PET-OMat-S (machine-learned potential) run on Ag8CdGa6InSr4 in I-42m, #121 finished: isotropic aggregate V_S = 1.376 km s⁻¹, elastic-constant Debye temperature T_D = 161.8 K
MACE-MPA-0 (machine-learned potential) run on (11-20)-oriented Co4Ga3Zn surface in R-3m, #166, 10.0 Å thick layer finished: surface energy σ = 1.61 J/m²
r2SCAN meta-GGA run on WNi2Cu in P4/mmm finished: average volume per atom = 12.1 A^3/atom
OFR2 run on AsPd4 in P-421c, #114 finished: density of electronic states g(E) within roughly 0.2 eV on either side of the Fermi level = 0.589 states/eV per atom
r2SCAN meta-GGA run on BiRhSe in P213, #198, platinum replacing rhodium, site fraction 1/8 finished: cell length a = 6.364 Å, ⟨d_NN⟩ (dopant site, 6-fold coordination) = 2.679 Å, change in average atomic volume = 1.107 %
r2SCAN meta-GGA run on AlFe3Ge, (10-11) thin film, slab thickness of about 8 Å, surface indexed in the ordered cell (remark: doubtful) finished: WF = 4.66 eV
r2SCAN meta-GGA run on CrIn2O8Sb in Cmmm, #65 finished: cell length a = 6.587 Å, unit cell dimension b = 6.792 Å, c lattice constant = 6.253 Å
Stillinger-Weber (force field) run on Cd5S4Te2Zn in Pmm2, #25 finished: bulk modulus K = 59 GPa
r2SCAN meta-GGA run on (10-11)-oriented Ir4Rh surface in R-3m, #166, 4.7 Å thick layer finished: density of electronic states g(E) within roughly 0.2 eV on either side of the Fermi level = 1.409 states/eV per atom
DFT (PBEsol) run on Br6CoCs2Sc in P-3m1, #164, neutral cesium self-interstitial, 30-site supercell finished: net μ_spin per cell = 4.999 μB, largest atomic spin magnetic moment = 1.819 μB
DFT-LDA run on Cl2O2Pb2Sr in C2/m, #12, 2D slab, 2 monolayers finished: ionization potential (IP) = 6.31 eV
HSE06 hybrid DFT run on (110)-oriented Mg2Nb2O7 surface in C2/m, #12, 5.2 Å thick layer finished: avg. NN distance r_NN = 1.871 Å, extent of the slab's atomic coordinates along the surface normal = 4.305 Å, minimum distance between any two atoms = 1.832 Å